Relaxed structures from a DFT study of one Zr atom on free-standing monolayer h-BN with a 21.8° tilt boundary of pentagons and heptagons, with N-N bonds

They can include metastable forms and reference structures, such as a clean host or a free molecule. Learned potentials proposed many of the starting structures, and made any amorphous part.

A slab (B48N48Zr), relaxed in r2SCAN+rVV10:
97
Lattice="13.253 0 0 0 19.338 0 0 0 14" pbc="T T F"
N 2.96 0.001 5.928
N 9.553 0.001 6.045
B 1.552 0 6.113
N 11.796 0.712 6.125
B 3.809 1.106 6.073
B 10.403 1.11 6.14
B 3.809 18.233 6.069
B 10.403 18.228 6.135
N 11.796 18.626 6.121
N 5.179 0.714 6.153
N 0.968 1.367 6.23
N 0.968 17.971 6.225
N 5.179 18.625 6.151
B 8.152 0 6.277
N 3.308 2.401 6.273
N 9.928 2.401 6.325
N 3.308 16.937 6.266
N 9.927 16.936 6.314
B 12.819 17.6 6.345
N 7.595 1.364 6.41
B 6.186 1.687 6.385
B 12.82 1.738 6.352
B 1.887 2.542 6.38
N 12.306 3.118 6.425
N 12.306 16.22 6.415
B 1.887 16.796 6.372
B 6.186 17.651 6.379
N 7.595 17.974 6.404
B 8.5 2.528 6.48
B 10.903 3.44 6.514
B 10.903 15.897 6.503
B 8.5 16.809 6.47
N 5.69 3.064 6.56
B 4.279 3.412 6.567
N 1.404 15.466 6.649
B 4.279 15.925 6.557
N 5.69 16.274 6.55
N 1.404 3.871 6.66
N 8.031 3.866 6.733
B 13.243 4.172 6.688
B 13.243 15.165 6.676
N 8.031 15.472 6.72
B 6.619 4.14 6.798
N 10.416 4.751 6.831
N 10.416 14.586 6.818
B 6.619 15.197 6.786
N 3.794 4.728 6.879
B 2.358 4.934 6.93
B 8.983 4.94 6.945
B 2.358 14.403 6.918
B 8.983 14.397 6.932
N 3.794 14.609 6.867
N 12.777 5.507 6.994
N 12.777 13.83 6.982
N 6.15 5.48 7.083
B 4.744 5.79 7.138
B 11.371 5.811 7.077
B 4.744 13.547 7.127
B 11.37 13.527 7.065
N 6.15 13.857 7.071
N 1.879 6.24 7.291
N 8.504 6.242 7.312
B 0.459 6.546 7.324
B 0.458 12.792 7.313
N 1.879 13.097 7.279
N 8.504 13.096 7.3
B 7.083 6.535 7.372
N 4.28 7.126 7.443
N 10.905 7.137 7.414
N 4.28 12.212 7.434
N 10.905 12.201 7.405
B 7.083 12.803 7.362
B 2.852 7.257 7.605
B 9.48 7.262 7.604
N 13.227 7.888 7.649
B 5.19 8.266 7.64
B 11.817 8.271 7.615
B 5.19 11.072 7.635
B 11.817 11.067 7.61
N 13.227 11.45 7.642
B 2.852 12.082 7.596
B 9.48 12.077 7.595
N 6.6 7.883 7.679
N 6.6 11.455 7.672
N 4.639 9.67 7.776
N 11.265 9.67 7.762
B 0.969 8.841 7.998
B 7.597 8.84 8.014
B 3.199 9.67 8.006
B 9.827 9.67 8.008
B 0.969 10.498 7.995
B 7.597 10.499 8.011
N 2.368 8.492 8.062
N 8.997 8.493 8.072
N 2.368 10.847 8.057
N 8.997 10.847 8.067
Zr 12.993 19.335 8.059

A slab (B48N48Zr, net moment 2 μB), relaxed in r2SCAN+rVV10:
97
Lattice="13.253 0 0 0 19.338 0 0 0 14" pbc="T T F"
N 9.546 0.005 5.627
N 2.932 0.001 5.661
B 10.412 18.237 5.745
N 11.784 18.635 5.748
N 11.785 0.725 5.783
B 3.794 1.106 5.821
B 10.41 1.114 5.761
B 3.8 18.229 5.754
N 5.17 18.624 5.822
B 1.542 0.016 5.928
B 8.159 0.004 5.923
N 5.166 0.715 5.861
N 9.922 2.397 6.029
N 3.316 16.93 5.951
N 9.927 16.951 6.026
N 0.962 1.362 6.089
N 7.591 1.361 6.099
B 6.182 1.681 6.103
B 12.803 1.684 6.062
N 3.299 2.389 6.074
B 6.185 17.655 6.069
B 12.791 17.682 6.068
N 0.967 17.98 6.072
N 7.593 17.98 6.088
B 1.873 2.521 6.208
B 8.499 2.522 6.197
B 1.901 16.821 6.163
B 8.501 16.822 6.189
N 5.686 3.053 6.317
N 12.311 3.057 6.282
B 10.899 3.403 6.32
B 4.284 15.93 6.28
B 10.89 15.942 6.333
N 5.693 16.278 6.262
N 12.314 16.292 6.305
B 4.274 3.399 6.355
N 1.403 3.852 6.496
N 8.03 3.851 6.499
B 13.243 4.128 6.547
B 6.623 15.208 6.533
N 1.406 15.493 6.494
N 8.034 15.489 6.485
B 6.618 4.127 6.565
N 3.796 14.623 6.644
B 13.238 15.195 6.555
N 3.792 4.713 6.68
N 10.418 4.715 6.661
B 2.356 4.917 6.744
B 8.983 4.917 6.738
B 2.368 14.415 6.735
B 8.984 14.421 6.728
N 10.42 14.626 6.658
N 12.775 5.467 6.845
N 12.773 13.848 6.799
N 6.152 13.869 6.83
N 6.149 5.467 6.859
B 4.744 5.778 6.921
B 11.369 5.778 6.907
B 11.367 13.55 6.882
B 4.747 13.558 6.897
N 1.877 6.225 7.095
N 8.504 6.225 7.093
B 0.456 6.522 7.134
B 7.083 6.523 7.14
B 0.456 12.803 7.105
B 7.084 12.814 7.122
N 1.878 13.112 7.079
N 8.505 13.112 7.075
N 4.28 7.118 7.215
N 10.906 7.117 7.206
N 4.281 12.222 7.203
N 10.905 12.214 7.184
B 2.852 7.248 7.379
B 9.478 7.249 7.374
N 6.599 7.876 7.43
N 13.225 7.875 7.425
B 5.189 8.261 7.395
B 11.816 8.26 7.387
B 5.19 11.076 7.388
B 11.815 11.071 7.372
N 6.6 11.462 7.419
N 13.226 11.455 7.403
B 2.854 12.088 7.366
B 9.478 12.086 7.358
N 4.641 9.67 7.523
N 11.266 9.667 7.513
B 0.969 8.838 7.745
B 7.596 8.839 7.746
B 3.2 9.669 7.748
B 9.826 9.668 7.743
B 0.969 10.496 7.735
B 7.596 10.499 7.741
N 2.367 8.493 7.809
N 8.994 8.493 7.806
N 2.367 10.845 7.797
N 8.994 10.845 7.798
Zr 0.521 17.004 8.373

A slab (B48N48Zr, net moment 2 μB), relaxed in r2SCAN+rVV10:
97
Lattice="13.253 0 0 0 19.338 0 0 0 14" pbc="T T F"
N 2.935 -0.001 5.688
N 9.546 0.004 5.659
B 3.795 1.105 5.836
B 10.412 1.117 5.772
B 3.795 18.227 5.817
N 5.167 0.712 5.888
N 11.786 0.727 5.881
B 10.397 18.257 5.936
N 5.168 18.621 5.873
B 1.543 0.002 5.959
B 8.155 0.009 5.961
N 9.925 2.41 5.976
N 11.78 18.645 6.035
N 0.966 1.36 6.126
N 7.593 1.369 6.094
B 6.182 1.685 6.107
B 12.812 1.693 6.111
N 3.301 2.391 6.076
N 3.305 16.936 6.053
B 6.18 17.658 6.142
N 0.985 17.979 6.114
B 1.876 2.52 6.222
B 8.5 2.532 6.161
B 1.884 16.814 6.221
B 12.835 17.677 6.231
N 7.588 17.988 6.179
N 5.687 3.058 6.307
N 12.315 3.067 6.276
B 10.901 3.413 6.29
N 5.689 16.28 6.342
B 8.485 16.833 6.338
N 9.924 16.976 6.263
B 4.275 3.402 6.35
B 4.277 15.931 6.358
N 12.316 16.297 6.438
N 1.405 3.854 6.502
N 8.031 3.861 6.465
B 6.619 4.133 6.546
B 13.247 4.136 6.543
N 1.408 15.486 6.543
B 10.894 15.933 6.498
N 10.421 4.723 6.633
B 0.003 15.206 6.647
B 6.616 15.206 6.605
N 8.028 15.488 6.576
N 3.794 4.716 6.677
B 2.358 4.919 6.747
B 8.985 4.925 6.711
N 3.794 14.617 6.694
N 10.413 14.601 6.718
N 6.15 5.471 6.848
N 12.777 5.474 6.839
B 2.36 14.416 6.777
B 8.979 14.41 6.794
B 4.745 5.78 6.92
B 11.371 5.783 6.898
B 4.744 13.552 6.942
N 6.149 13.862 6.883
N 12.777 13.868 6.915
B 11.369 13.545 6.958
N 1.879 6.226 7.101
N 8.506 6.227 7.083
B 0.458 6.525 7.142
B 7.085 6.524 7.137
N 1.879 13.11 7.135
N 8.501 13.1 7.126
N 4.281 7.116 7.226
N 10.907 7.117 7.213
N 4.28 12.214 7.242
N 10.907 12.207 7.243
B 0.459 12.809 7.185
B 7.08 12.805 7.17
B 2.853 7.247 7.393
B 9.48 7.247 7.382
N 6.6 7.873 7.443
N 13.227 7.874 7.447
B 5.191 8.258 7.414
B 11.817 8.257 7.412
B 5.189 11.069 7.425
B 11.818 11.066 7.428
B 2.853 12.083 7.413
B 9.478 12.077 7.408
N 6.598 11.453 7.46
N 13.227 11.455 7.467
N 4.641 9.664 7.553
N 11.268 9.661 7.555
N 2.369 8.487 7.836
N 8.995 8.484 7.834
B 0.97 8.833 7.777
B 7.597 8.831 7.775
B 3.2 9.663 7.784
B 9.827 9.66 7.783
B 0.971 10.492 7.786
B 7.595 10.49 7.782
N 2.369 10.839 7.847
N 8.994 10.835 7.843
Zr 11.373 17.688 8.341

A slab (B48N48Zr), relaxed in r2SCAN+rVV10:
97
Lattice="13.253 0 0 0 19.338 0 0 0 14" pbc="T T F"
Zr 13.03 0.076 5.078
N 2.97 -0.002 6.595
B 1.521 19.334 6.615
N 9.548 -0.001 6.787
B 3.801 1.1 6.817
B 3.801 18.238 6.831
B 10.397 1.109 6.92
B 10.399 18.225 6.891
N 11.798 18.619 6.919
N 5.176 0.713 6.968
N 11.793 0.716 6.958
N 3.307 2.404 7.044
N 5.176 18.626 6.977
B 8.153 -0.001 7.079
N 0.964 1.385 7.072
N 3.308 16.936 7.069
N 0.967 17.952 7.09
B 6.18 1.679 7.218
B 12.836 1.716 7.202
N 9.926 2.386 7.201
B 1.885 2.538 7.204
B 1.885 16.802 7.228
N 9.928 16.946 7.162
B 12.839 17.62 7.191
B 6.18 17.659 7.221
N 7.595 17.979 7.241
N 7.594 1.356 7.25
B 8.498 16.819 7.33
B 8.496 2.515 7.35
N 5.689 3.058 7.398
N 12.313 3.066 7.434
B 4.274 3.402 7.387
B 4.275 15.938 7.407
N 5.69 16.281 7.408
N 12.315 16.271 7.419
B 10.903 3.402 7.481
B 10.904 15.933 7.457
N 8.031 3.847 7.634
N 1.41 3.86 7.553
N 1.411 15.479 7.571
N 8.034 15.489 7.624
B 0 4.139 7.651
B 6.616 4.127 7.667
N 3.796 4.718 7.734
B 0.002 15.199 7.653
B 6.618 15.212 7.67
N 10.421 4.711 7.808
B 2.362 4.924 7.808
B 2.363 14.415 7.826
N 3.796 14.622 7.755
N 10.423 14.625 7.794
B 8.983 4.915 7.872
B 8.985 14.422 7.862
N 6.151 5.469 7.952
N 12.78 5.473 7.957
B 4.745 5.779 7.998
B 11.375 5.779 8.036
B 4.746 13.56 8.011
B 11.376 13.558 8.031
N 6.153 13.87 7.958
N 12.781 13.865 7.959
N 1.882 6.228 8.18
N 8.506 6.224 8.213
B 0.462 6.528 8.236
B 7.084 6.523 8.246
B 0.463 12.81 8.244
B 7.085 12.815 8.247
N 1.883 13.111 8.194
N 8.508 13.114 8.209
N 4.283 7.119 8.302
N 10.91 7.117 8.332
N 4.284 12.22 8.313
N 10.91 12.22 8.33
B 9.481 7.249 8.494
B 2.856 7.251 8.469
N 6.601 7.876 8.535
N 13.23 7.878 8.537
B 5.192 8.261 8.493
B 11.82 8.262 8.509
B 5.192 11.077 8.498
B 11.82 11.076 8.51
N 6.602 11.462 8.535
N 13.23 11.46 8.542
B 2.857 12.088 8.48
B 9.482 12.089 8.492
N 4.644 9.669 8.628
N 11.27 9.669 8.641
N 2.373 8.492 8.914
N 8.996 8.494 8.922
B 0.975 8.839 8.858
B 7.597 8.839 8.856
B 3.204 9.668 8.858
B 9.828 9.669 8.865
B 0.975 10.498 8.862
B 7.598 10.499 8.856
N 2.373 10.845 8.92
N 8.996 10.845 8.921

A slab (B48N48Zr, net moment 2 μB), relaxed in r2SCAN+rVV10:
97
Lattice="13.253 0 0 0 19.338 0 0 0 14" pbc="T T F"
Zr 1.924 18.029 4.976
N 2.931 19.335 6.82
N 9.558 0.001 6.891
N 5.168 0.717 7.047
B 3.8 1.114 6.969
B 10.422 1.107 7.026
B 3.812 18.226 6.971
B 10.42 18.23 7.006
B 1.513 0.027 7.087
N 11.795 0.715 7.066
N 5.176 18.627 7.058
N 11.794 18.624 7.052
B 8.165 -0.001 7.151
N 3.303 2.395 7.228
N 3.308 16.938 7.223
N 9.931 16.939 7.232
N 0.964 1.38 7.308
N 7.594 1.359 7.315
B 6.186 1.685 7.296
B 12.808 1.691 7.301
N 9.929 2.393 7.27
B 12.803 17.643 7.254
B 6.191 17.655 7.29
N 0.97 17.972 7.267
N 7.599 17.974 7.302
B 1.875 2.53 7.397
B 8.503 2.52 7.416
B 1.875 16.789 7.358
B 8.507 16.813 7.389
N 5.69 3.058 7.498
N 12.314 3.062 7.509
B 4.277 3.404 7.525
B 10.902 3.405 7.546
B 4.285 15.925 7.512
B 10.905 15.926 7.507
N 5.693 16.277 7.483
N 12.318 16.269 7.468
N 1.408 3.859 7.694
N 8.033 3.853 7.704
B 6.625 15.203 7.735
B 13.248 15.197 7.74
N 1.406 15.471 7.697
N 8.036 15.479 7.677
B 6.622 4.131 7.756
B 13.247 4.134 7.756
N 10.424 14.614 7.843
N 3.797 4.716 7.863
N 10.421 4.719 7.875
B 2.361 4.923 7.935
B 8.986 4.92 7.946
B 2.361 14.41 7.935
B 8.989 14.412 7.917
N 3.798 14.616 7.851
N 6.154 13.863 8.032
N 12.779 13.861 8.041
N 6.153 5.47 8.051
N 12.779 5.473 8.054
B 4.747 5.78 8.111
B 11.373 5.782 8.118
B 4.749 13.552 8.099
B 11.374 13.55 8.097
N 1.882 6.229 8.294
N 8.507 6.227 8.3
B 0.46 6.527 8.34
B 7.086 6.525 8.342
B 0.461 12.809 8.337
B 7.088 12.809 8.323
N 1.883 13.106 8.295
N 8.509 13.107 8.277
N 4.284 7.118 8.414
N 10.909 7.12 8.421
N 4.285 12.216 8.409
N 10.91 12.214 8.405
B 2.856 7.251 8.581
B 9.482 7.25 8.586
N 6.603 7.876 8.637
N 13.23 7.878 8.639
B 5.193 8.261 8.599
B 11.82 8.262 8.604
B 5.194 11.074 8.594
B 11.82 11.073 8.598
N 6.604 11.459 8.625
N 13.23 11.458 8.637
B 2.857 12.084 8.581
B 9.482 12.084 8.569
N 4.645 9.668 8.733
N 11.27 9.668 8.736
N 2.373 8.492 9.023
N 8.997 8.493 9.024
B 0.974 8.838 8.963
B 7.599 8.839 8.959
B 3.204 9.668 8.964
B 9.829 9.668 8.963
B 0.974 10.498 8.963
B 7.599 10.498 8.953
N 2.373 10.844 9.024
N 8.998 10.845 9.015

A slab (B48N48Zr, net moment 2 μB), relaxed in r2SCAN+rVV10:
97
Lattice="13.253 0 0 0 19.338 0 0 0 14" pbc="T T F"
Zr 11.522 0.002 4.862
N 9.543 0.001 6.942
N 2.925 0.001 7.009
B 10.398 1.123 7.044
B 10.398 18.216 7.044
B 3.788 1.108 7.139
B 3.788 18.232 7.139
B 8.149 0.001 7.238
N 5.16 0.715 7.186
N 11.792 0.715 7.151
N 5.16 18.624 7.186
N 11.791 18.624 7.151
B 1.533 0.001 7.267
N 0.964 1.362 7.438
N 7.587 1.361 7.417
B 6.178 1.683 7.418
B 12.819 1.696 7.413
N 3.297 2.396 7.378
N 9.917 2.397 7.372
N 3.297 16.943 7.379
N 9.917 16.942 7.373
B 12.819 17.643 7.413
B 6.178 17.656 7.418
N 0.964 17.977 7.438
N 7.587 17.978 7.417
B 1.875 2.525 7.531
B 8.494 2.521 7.528
B 1.875 16.815 7.531
B 8.494 16.818 7.528
N 5.683 3.058 7.626
N 12.31 3.056 7.626
N 5.683 16.281 7.626
N 12.31 16.283 7.626
B 4.272 3.405 7.659
B 10.893 3.4 7.666
B 4.272 15.935 7.659
B 10.893 15.939 7.666
N 1.401 3.855 7.819
N 8.026 3.851 7.833
N 1.401 15.484 7.819
N 8.026 15.488 7.833
B 6.614 4.13 7.883
B 13.243 4.132 7.878
B 6.614 15.21 7.883
B 13.243 15.207 7.878
N 3.79 4.719 7.989
N 10.416 4.711 8.008
N 3.79 14.62 7.989
N 10.416 14.628 8.008
B 2.355 4.922 8.059
B 8.979 4.916 8.075
B 2.355 14.417 8.059
B 8.979 14.423 8.075
N 6.146 5.47 8.177
N 12.772 5.469 8.177
B 4.741 5.782 8.235
B 11.366 5.778 8.244
B 4.741 13.557 8.235
B 11.366 13.561 8.244
N 6.146 13.869 8.178
N 12.772 13.87 8.177
N 1.875 6.229 8.414
N 8.501 6.225 8.425
N 1.875 13.111 8.414
N 8.501 13.115 8.426
B 0.454 6.526 8.46
B 7.08 6.524 8.465
N 4.277 7.12 8.535
N 10.903 7.117 8.542
N 4.277 12.219 8.536
N 10.903 12.222 8.542
B 0.454 12.814 8.46
B 7.08 12.815 8.465
B 9.475 7.249 8.706
B 2.849 7.252 8.699
B 5.186 8.263 8.72
B 11.812 8.262 8.721
B 5.186 11.076 8.721
B 11.812 11.077 8.722
B 2.849 12.087 8.7
B 9.475 12.09 8.707
N 6.596 7.877 8.757
N 13.222 7.877 8.754
N 6.596 11.462 8.757
N 13.222 11.462 8.755
N 4.637 9.67 8.854
N 11.264 9.67 8.853
N 2.364 8.494 9.136
N 8.991 8.494 9.137
B 0.966 8.84 9.075
B 7.592 8.84 9.076
B 3.196 9.67 9.08
B 9.823 9.67 9.08
B 0.966 10.499 9.075
B 7.592 10.499 9.076
N 2.364 10.845 9.137
N 8.991 10.845 9.137

A slab (B48N48Zr, net moment 2 μB), relaxed in r2SCAN+rVV10:
97
Lattice="13.253 0 0 0 19.338 0 0 0 14" pbc="T T F"
Zr 0.086 0.973 4.971
N 2.933 19.323 6.78
N 9.556 19.326 6.836
N 11.818 0.7 6.891
B 10.417 1.102 6.88
N 5.164 0.701 7.038
B 3.789 1.09 6.955
B 3.79 18.217 6.958
N 5.166 18.61 7.037
B 1.516 19.309 6.989
B 10.414 18.229 7.068
N 11.788 18.609 7.104
B 8.162 19.33 7.131
N 3.3 2.384 7.205
N 9.933 2.387 7.165
N 3.301 16.929 7.224
N 0.96 1.356 7.259
N 7.594 1.353 7.265
B 6.18 1.67 7.267
B 12.801 1.7 7.298
B 8.503 2.511 7.35
B 12.815 17.637 7.33
B 6.18 17.651 7.311
N 0.966 17.948 7.287
N 7.592 17.978 7.341
B 1.881 2.522 7.363
B 1.876 16.8 7.398
N 9.925 16.956 7.372
N 5.687 3.046 7.469
B 4.274 3.39 7.503
B 10.894 3.392 7.532
B 4.274 15.928 7.539
N 5.688 16.275 7.521
B 8.498 16.821 7.483
N 12.303 3.049 7.567
B 10.9 15.941 7.641
N 12.312 16.278 7.586
N 1.403 3.839 7.701
N 8.033 3.84 7.665
B 6.619 4.116 7.725
N 1.406 15.473 7.723
B 13.244 4.119 7.794
N 3.792 4.703 7.847
B 6.617 15.206 7.795
B 13.248 15.203 7.813
N 8.029 15.487 7.767
N 10.416 4.7 7.873
B 2.358 4.907 7.935
B 8.98 4.907 7.923
N 3.794 14.614 7.885
N 6.15 5.456 8.026
B 2.358 14.409 7.961
B 8.982 14.421 8.013
N 10.419 14.625 7.958
N 12.775 5.455 8.084
B 4.744 5.767 8.093
B 11.368 5.763 8.133
B 4.744 13.551 8.133
N 6.149 13.863 8.082
N 12.776 13.864 8.11
B 11.371 13.555 8.18
N 1.878 6.212 8.3
N 8.502 6.213 8.28
B 7.081 6.512 8.318
N 1.879 13.102 8.321
N 8.503 13.108 8.345
B 0.457 6.512 8.355
N 4.28 7.104 8.402
N 10.905 7.103 8.425
N 4.28 12.209 8.427
B 0.458 12.805 8.375
B 7.082 12.808 8.371
N 10.906 12.213 8.461
B 2.854 7.236 8.576
B 9.476 7.236 8.575
N 6.598 7.863 8.616
N 13.226 7.863 8.647
B 5.189 8.249 8.587
B 11.815 8.248 8.612
B 5.189 11.065 8.605
B 11.816 11.066 8.628
N 6.598 11.451 8.647
B 2.853 12.077 8.594
B 9.477 12.08 8.618
N 4.641 9.656 8.728
N 11.266 9.656 8.748
N 13.226 11.45 8.66
B 7.593 8.825 8.942
N 2.37 8.479 9.014
N 8.991 8.479 9.007
B 0.971 8.826 8.961
B 3.201 9.655 8.958
B 9.824 9.654 8.965
B 0.971 10.485 8.968
B 7.593 10.485 8.958
N 2.37 10.831 9.024
N 8.991 10.829 9.029

A slab (B48N48Zr), relaxed in r2SCAN+rVV10:
97
Lattice="13.253 0 0 0 19.338 0 0 0 14" pbc="T T F"
N 2.382 8.493 4.998
N 8.986 8.495 4.983
B 0.983 8.841 5.029
B 9.82 9.67 5.034
B 0.983 10.5 5.041
N 2.382 10.849 5.016
N 8.986 10.846 5
B 7.589 8.839 5.07
B 3.211 9.671 5.075
B 7.589 10.501 5.081
N 11.267 9.67 5.228
N 13.231 7.876 5.311
B 11.817 8.255 5.337
N 4.649 9.669 5.313
N 13.231 11.462 5.334
B 2.862 7.243 5.428
B 9.474 7.234 5.36
N 6.599 7.865 5.376
B 5.193 8.255 5.43
B 5.193 11.083 5.447
B 11.817 11.083 5.354
N 6.599 11.472 5.398
B 9.474 12.103 5.388
N 10.906 7.102 5.493
B 2.862 12.094 5.457
N 10.906 12.235 5.521
N 8.501 6.201 5.628
B 0.465 6.524 5.6
B 7.082 6.503 5.63
N 4.286 7.107 5.609
N 4.286 12.229 5.639
B 0.465 12.811 5.633
N 1.886 6.216 5.691
B 7.082 12.833 5.663
N 1.886 13.12 5.726
N 8.501 13.134 5.663
N 12.78 5.47 5.847
B 11.367 5.758 5.779
B 11.367 13.577 5.813
N 6.155 5.443 5.934
B 4.75 5.763 5.906
B 4.75 13.571 5.941
N 12.78 13.865 5.882
N 10.41 4.69 6.028
B 8.977 4.887 5.968
N 6.155 13.891 5.97
B 8.977 14.447 6.004
B 2.364 4.918 6.1
B 2.364 14.417 6.137
N 10.41 14.645 6.063
N 8.039 3.812 6.235
B 6.626 4.097 6.227
B 13.251 4.162 6.226
N 3.799 4.704 6.182
N 3.799 14.631 6.219
B 6.625 15.237 6.262
B 13.251 15.173 6.262
N 8.039 15.523 6.27
N 1.405 3.87 6.397
N 1.405 15.466 6.433
N 5.696 3.034 6.54
N 12.305 3.14 6.527
B 4.278 3.39 6.544
B 10.882 3.405 6.465
B 10.882 15.93 6.499
B 8.522 2.492 6.607
B 4.278 15.945 6.578
N 12.304 16.195 6.561
N 5.696 16.302 6.573
B 8.521 16.844 6.634
N 7.628 1.337 6.791
B 6.203 1.659 6.778
N 9.937 2.371 6.82
B 1.859 2.559 6.819
B 1.859 16.779 6.848
N 9.936 16.966 6.849
B 6.203 17.679 6.797
N 7.627 18.001 6.807
N 3.292 2.406 6.91
N 3.293 16.932 6.941
B 8.25 0.001 7.042
N 5.163 0.715 7.037
N 5.163 18.625 7.047
B 3.786 1.109 7.143
N 0.901 1.444 7.124
N 0.901 17.897 7.142
B 12.746 1.941 7.194
B 12.746 17.4 7.218
B 3.787 18.231 7.159
B 1.491 0.003 7.338
N 2.927 0.002 7.341
N 9.633 0.004 7.519
B 10.438 1.216 7.508
B 10.438 18.128 7.524
N 11.786 1.276 8.003
N 11.785 18.073 8.021
Zr 12.992 0.012 9.017

A slab (B48N48Zr, net moment 2 μB), relaxed in r2SCAN+rVV10:
97
Lattice="13.253 0 0 0 19.338 0 0 0 14" pbc="T T F"
N 2.404 8.552 4.883
B 0.998 8.892 4.945
N 8.991 8.53 5.009
B 7.595 8.875 5.108
B 3.221 9.725 5.072
B 9.814 9.71 5.069
B 0.986 10.545 5.077
B 7.575 10.54 5.146
N 2.385 10.903 5.097
N 8.971 10.886 5.053
N 13.243 7.925 5.231
B 2.891 7.294 5.28
B 11.827 8.296 5.333
N 11.261 9.703 5.261
B 9.488 7.276 5.404
N 6.617 7.895 5.411
B 5.21 8.29 5.418
N 4.651 9.704 5.355
N 1.913 6.272 5.523
B 0.484 6.576 5.51
N 4.311 7.134 5.5
N 10.92 7.147 5.533
B 11.806 11.099 5.454
N 6.584 11.496 5.52
N 13.225 11.465 5.466
B 9.451 12.125 5.508
B 5.182 11.107 5.586
N 8.53 6.233 5.69
B 7.111 6.53 5.654
B 2.851 12.096 5.682
N 10.883 12.234 5.675
B 4.79 5.786 5.787
B 11.386 5.812 5.844
B 7.052 12.846 5.849
N 8.47 13.143 5.829
B 2.409 4.988 5.923
N 6.193 5.454 5.901
N 12.801 5.541 5.853
N 4.271 12.229 5.889
B 0.452 12.768 5.926
N 3.842 4.722 5.994
B 9.011 4.926 6.069
N 1.871 13.076 6.064
B 11.338 13.532 6.115
B 6.674 4.104 6.221
N 10.441 4.742 6.158
B 8.936 14.434 6.249
N 8.09 3.832 6.342
N 1.449 3.989 6.281
B 0.029 4.253 6.265
B 4.722 13.558 6.284
N 12.753 13.767 6.299
N 6.125 13.881 6.254
B 4.333 3.406 6.366
N 10.367 14.59 6.385
N 5.74 3.024 6.455
N 7.997 15.51 6.546
B 10.919 3.466 6.63
B 2.339 14.319 6.636
B 6.581 15.226 6.577
N 3.341 2.437 6.701
B 1.937 2.725 6.709
N 12.347 3.255 6.708
N 3.772 14.581 6.701
B 6.221 1.644 6.79
B 8.575 2.51 6.753
N 7.66 1.349 6.921
B 13.216 14.978 6.916
B 8.486 16.823 6.933
N 5.143 0.703 7.011
B 3.777 1.135 7.028
N 10.003 2.393 6.994
B 10.821 15.806 6.986
N 5.65 16.28 6.955
N 1.372 15.268 7.125
B 4.223 15.915 7.085
B 6.156 17.671 7.085
N 7.598 18.004 7.062
B 8.272 0.01 7.215
N 1.015 1.746 7.2
N 9.893 16.896 7.23
B 12.835 2.048 7.313
N 12.218 15.915 7.319
N 5.09 18.621 7.257
N 2.861 0.093 7.404
B 3.686 18.243 7.479
B 1.486 0.452 7.593
B 10.555 1.185 7.597
N 3.231 16.884 7.564
N 9.681 0.005 7.656
B 1.791 16.521 7.76
B 10.405 18.089 7.844
N 11.955 1.158 8
B 12.647 16.981 8.144
N 0.78 17.271 8.487
N 11.655 17.965 8.535
Zr 13.153 19.126 9.117

A slab (B48N48Zr, net moment 2 μB), relaxed in r2SCAN+rVV10:
97
Lattice="13.253 0 0 0 19.338 0 0 0 14" pbc="T T F"
N 2.404 8.541 4.882
B 0.998 8.883 4.939
N 8.992 8.522 5.005
B 3.222 9.717 5.049
B 9.815 9.703 5.049
B 0.987 10.538 5.039
N 8.972 10.879 5.019
B 7.597 8.868 5.098
B 7.576 10.533 5.115
N 2.387 10.896 5.051
N 13.245 7.921 5.245
N 11.262 9.698 5.241
B 2.892 7.291 5.303
B 11.827 8.293 5.337
N 4.652 9.7 5.333
B 9.49 7.272 5.417
N 6.618 7.892 5.414
B 5.211 8.287 5.418
B 11.807 11.097 5.411
N 13.226 11.463 5.414
B 0.486 6.578 5.549
N 4.312 7.133 5.52
B 5.183 11.106 5.546
N 6.585 11.494 5.478
B 9.451 12.123 5.457
N 1.914 6.275 5.568
N 10.921 7.146 5.551
B 2.852 12.096 5.623
N 10.884 12.235 5.619
N 8.531 6.233 5.712
B 7.112 6.529 5.671
B 4.791 5.789 5.822
N 4.272 12.23 5.834
B 7.052 12.847 5.795
N 8.47 13.144 5.771
N 6.194 5.456 5.93
N 12.802 5.547 5.904
B 11.387 5.815 5.881
B 0.453 12.772 5.857
N 3.843 4.73 6.047
B 2.41 4.996 5.982
N 1.872 13.08 5.993
B 11.339 13.537 6.045
B 9.012 4.927 6.099
N 10.442 4.745 6.197
B 4.723 13.56 6.224
N 12.754 13.773 6.223
N 6.126 13.883 6.197
B 8.936 14.437 6.186
B 6.675 4.106 6.252
B 0.03 4.263 6.328
N 10.368 14.595 6.313
B 4.334 3.414 6.417
N 8.091 3.834 6.369
N 1.451 4.002 6.354
N 5.741 3.029 6.49
B 6.58 15.227 6.522
N 7.997 15.512 6.489
B 2.34 14.322 6.568
N 3.772 14.584 6.639
B 10.92 3.469 6.673
B 6.221 1.645 6.808
N 3.343 2.446 6.761
B 8.576 2.51 6.775
B 1.939 2.736 6.776
N 12.348 3.262 6.766
B 13.218 14.983 6.84
N 7.66 1.348 6.93
B 10.822 15.81 6.916
N 5.649 16.279 6.908
B 8.485 16.823 6.886
N 5.143 0.703 7.025
N 10.002 2.393 7.023
B 4.223 15.914 7.034
N 7.597 18.002 7.034
B 3.778 1.138 7.061
N 1.372 15.269 7.057
B 6.155 17.669 7.055
B 8.272 0.005 7.206
N 12.221 15.921 7.244
N 9.893 16.895 7.176
N 5.089 18.617 7.243
N 1.016 1.752 7.257
N 2.862 0.09 7.42
B 12.834 2.05 7.362
N 3.23 16.877 7.524
B 3.685 18.237 7.464
B 1.487 0.447 7.618
B 10.553 1.178 7.614
N 9.68 19.334 7.649
B 1.79 16.512 7.711
B 10.405 18.077 7.811
N 11.95 1.147 8.026
B 12.648 16.969 8.092
N 0.778 17.25 8.45
N 11.654 17.943 8.502
Zr 13.147 19.09 9.118
